La<sub>2</sub>FeS<sub>4</sub> [Pnma] was studied in r2SCAN+rVV10, where its calculated density equals 4.55 g cm⁻³, its decomposition energy ΔE<sub>d</sub> (compound minus competing phases) equals 74 meV atom⁻¹ and its atomization energy per atom equals 5.56 eV/atom. As measured, La2FeS4 (monoclinic superstructure) has a density of 4.98 g/cm³ (X-ray density, X-ray diffraction). Cr<sub>3</sub>Mn<sub>2</sub> [P-42<sub>1</sub>m] was studied in r2SCAN+rVV10, where its magnetic moment per atom equals 0.30 Bohr magnetons per atom. Within r2SCAN+rVV10, InSnSiN<sub>3</sub> [P2<sub>1</sub>] is found to have a theoretical bandgap energy of 1.65 eV. Cs6CdGe8 [Fmm2] was studied in HSE, where its E<sub>f</sub> equals -0.20 eV/atom. Within r²SCAN, In<sub>2</sub>WN<sub>4</sub> [R-3] (spin polarization neglected) is found to have a calculated density of 6.66 g cm⁻³ and an atomization energy per atom of 4.76 eV/atom. NaSrNbVO6 [Fdd2] was studied in r²SCAN, where its calculated density equals 4.90 g cm⁻³, its decomposition energy ΔE<sub>d</sub> (compound minus competing phases) equals 33 meV atom⁻¹ and its atomization energy per atom equals 5.97 eV/atom. Within r2SCAN+rVV10, MnZrSe3 [P-1] is found to have a volume of 23.7 Å³ per atom. Within r2SCAN+rVV10, Y<sub>2</sub>ZnAs<sub>2</sub>Se [P3m1] is found to have a magnetic moment per atom of 0.00 Bohr magnetons per atom.